We ran DFT-PBEsol on Sc3Ru3Ge2Si in P-62m, hexagonal (remark: without LO-TO splitting) and found that its maximum zone-center phonon frequency (no LO-TO splitting) is 409 cm^-1.
We ran rev-vdW-DF2 on ZrTeS4 in P2/m, monoclinic (remark: without LO-TO splitting) and found that its maximum zone-center phonon frequency (no LO-TO splitting) is 306 cm^-1.
When BaO3 in Aea2 is calculated with DFT (r2SCAN) (remark: without LO-TO splitting), the maximum zone-center phonon frequency (no LO-TO splitting) is 908 cm^-1.
We ran DFT (r2SCAN) on ZrTiZn4 in F-43m (+1.5% biaxial strain in the (001) plane) (remark: without LO-TO splitting) and found that its maximum zone-center phonon frequency (no LO-TO splitting) is 281 cm^-1.
We ran DFT-PBEsol on In4AlN2As3 in R3m, rhombohedral (remark: without LO-TO splitting) and found that its maximum zone-center phonon frequency (no LO-TO splitting) is 514 cm^-1.
When MoFeCoSi in F-43m is calculated with BEEF-vdW (remark: without LO-TO splitting), the maximum zone-center phonon frequency (no LO-TO splitting) is 291 cm^-1.
When Ta2AlC in R3m, rhombohedral is calculated with DFT-PBEsol (remark: without LO-TO splitting), the maximum zone-center phonon frequency (no LO-TO splitting) is 679 cm^-1.
When CuAg2Al in I4/mmm, tetragonal is calculated with optB88-vdW (remark: without LO-TO splitting), the maximum zone-center phonon frequency (no LO-TO splitting) is 221 cm^-1.